First-principles data

[PET-OMat-S (machine-learned potential)] CaSr2BaSeS3 in Pm, monoclinic: v_t (polycrystal) = 2.776 km/s, elastic-constant Debye temperature T_D = 297.7 K
[GGA-PBEsol] Al4S2Te3Se in P1, triclinic: v_t (polycrystal) = 2.125 km/s, elastic-constant Debye temperature T_D = 232.7 K
[SevenNet-l3i5 (machine-learned potential)] W2ReV3P6 in P-31m, trigonal: v_t (polycrystal) = 3.093 km/s, elastic-constant Debye temperature T_D = 429.9 K
[r2SCAN meta-GGA] MoMgBr6 in R-3, rhombohedral: v_t (polycrystal) = 2.012 km/s, elastic-constant Debye temperature T_D = 220.1 K